Within r²SCAN, Ca<sub>2</sub>Ag<sub>3</sub>TaO<sub>6</sub> (C2/m) is found to have a calculated SOC-corrected minimum direct gap of 2.26 eV.
Within r2SCAN+rVV10, LaBiS<sub>3</sub> (P2<sub>1</sub>/m) (remark: without LO-TO splitting) is found to have a top zone-centre optical mode of 307 1/cm.
Within r²SCAN, Ti7VN8 (Fm-3m) (at 300 K) is found to have a third-order force as a percentage of the second-order force for classical thermal displacements of 13 and a 100 × τ<sub>4ph</sub>⁻¹/τ<sub>total</sub>⁻¹ for heat-carrying modes of 21.
BiMg2InO6 (R3) was studied in r²SCAN (remark: signs depend on the cell's orientation), where its r<sub>13</sub>^ion equals 3.09 pm/V, its r<sub>11</sub>^ion equals -0.28 pm/V, its r<sub>33</sub>^ion equals 1.51 pm/V, its r<sub>22</sub>^ion equals 0.14 pm/V, its r<sub>41</sub>^ion equals 0.14 pm/V and its r<sub>51</sub>^ion equals 0.26 pm/V.
Within r²SCAN, CaMgS<sub>2</sub> (R-3m) is found to have a highest longitudinal-optic (LO) polar mode frequency of 379 1/cm.
YNb3S6 (P63/mcm) (at 300 K) was studied in r²SCAN, where its a-axis phonon thermal conductivity κ<sub>ph</sub> equals 15 W/m-K, its b-direction phonon thermal conductivity k<sub>ph</sub> equals 15 W/m-K and its lattice thermal conductivity κ<sub>l</sub> in the c direction equals 6.3 W/m-K.
Within r2SCAN+U, Ba<sub>2</sub>MnUO<sub>6</sub> (Fm-3m) is found to have a minimum U–O interatomic distance of 2.09 angstrom, a minimum Mn–O interatomic distance of 2.16 angstrom and a minimum Ba–O interatomic distance of 3.00 angstrom.
Ca<sub>4</sub>OCl<sub>6</sub> (P6<sub>3</sub>mc) was studied in r²SCAN, where its mean longitudinal optical phonon energy equals 37 meV.